Simulation summary

r2SCAN gives Co3 Fe1 Pt4 (Pmma) an unscreened plasma frequency of 5.30 eV, an RMS Fermi velocity of 5.68 ×10⁵ m/s, an electrical resistivity times electron MFP of 12.1 ×10⁻¹⁶ Ω m², a minimum plasma frequency of 5.11 eV, a maximum plasma frequency of 5.58 eV and a ρλ along the most favorable axis of 10.3 ×10⁻¹⁶ Ω m².